DFT results

Co1 Sc4 Zn3 (P4/mmm, No. 123) | r2SCAN | plasma frequency ωp: 3.69 eV | root mean square (RMS) electron velocity on the Fermi surface: 4.00 ×10⁵ m/s | bulk resistivity × electron mean free path: 15.3 ×10⁻¹⁶ Ω m² | lowest plasma frequency ωp: 2.40 eV | plasma frequency along the direction where it is highest: 4.19 eV | ρ × λ (best axis): 12.4 ×10⁻¹⁶ Ω m²
Cl6 In1 Na1 U1 (P-31c, No. 163) | HSE06 | theoretical band gap Eg: 2.7 eV
Ga1 Mo1 O3 (C2/c, No. 15) | r²SCAN+U | largest local spin moment inside an integration sphere: 1.76 μ_B
ZrC5H5Br3 (P-1, No. 2) | r²SCAN+rVV10 | EFG Vzz (Zr): -2.03 ×10²¹ V/m² | asymmetry parameter of the electric field gradient at Zr: 0.35 | absolute value of eQV_zz/h at the zirconium nucleus: 8.65 MHz | Zr NQR frequency ν_NQR (highest line): 2.54 MHz
Bi2 F2 O1 S1 (Pmc2_1, No. 26) | r²SCAN+rVV10 | number of electrons in occupied 3p states per S atom: 4.6 | barycentre of the filled part of the S 3p band referenced to the valence band edge Ev: -1.80 eV | number of electrons in occupied 2p states per F atom: 5.6 | barycentre of the filled part of the F 2p band referenced to the valence band edge Ev: -3.61 eV
F1 In1 O4 W1 (C2/m, No. 12) | r2SCAN | theoretical direct-gap volume deformation potential aV: 0.77 eV | inverse volume compressibility: 18.5 GPa
V6MnNi (Pm-3) | r2SCAN | volume-normalized absorption cross section of a small nanosphere in water (400–700 nm): 11 μm²/μm³ | volume-normalized absorption cross section of a small nanosphere in water (700–1350 nm): 2.6 μm²/μm³
TaNiPd6 (I4/mmm) | r2SCAN | EFG Vzz (Ta): -4.09 ×10²¹ V/m² | asymmetry parameter of the electric field gradient at Ta: 0.00 | absolute value of eQV_zz/h at the tantalum nucleus: 313 MHz | Ta NQR frequency ν_NQR (highest line): 67.2 MHz | EFG Vzz (Ni): -4.79 ×10²¹ V/m² | asymmetry parameter of the electric field gradient at Ni: 0.00
Y4BiAs2Te (P2/m) | r²SCAN+rVV10 | formation enthalpy: -1.6 eV per atom
Ag2 Au1 Pt1 (R-3m, No. 166) | r2SCAN | elastic modulus c11: 242 GPa | elastic modulus c12: 125 GPa | elastic modulus c13: 108 GPa | elastic modulus c33: 221 GPa | elastic modulus c44: 28.1 GPa | elastic modulus c14: 13.3 GPa
Ag3 In1 La4 (R-3m, No. 166) | r2SCAN | CIE 1976 lightness: 79 | a*: -5 | b* coordinate in CIELAB colour space: 4 | CIELAB chroma C*: 7
Ba2Sr3Mg4 (P-3m1) | r2SCAN | average partial charge on barium by Bader partitioning: 0.84 e | average partial charge on strontium by Bader partitioning: 1.05 e | average partial charge on magnesium by Bader partitioning: -1.21 e
TiNb5Ir2 (P-4m2) | r2SCAN | Ti–Nb nearest-neighbor distance: 2.55 Å | NN Nb–Nb separation: 2.56 Å | Nb–Ir nearest-neighbor distance: 2.84 Å
C9H24Al2N2 (P2/c, No. 13) | r²SCAN+rVV10 | formation enthalpy: -0.2 eV per atom
Au2In2SeS3 (C2) | r²SCAN+rVV10 | calculated density: 6.73 g/cm3
L12 Cu3Zn | r2SCAN | plasma frequency ωp: 9.14 eV | root mean square (RMS) electron velocity on the Fermi surface: 11.6 ×10⁵ m/s | bulk resistivity × electron mean free path: 6.96 ×10⁻¹⁶ Ω m²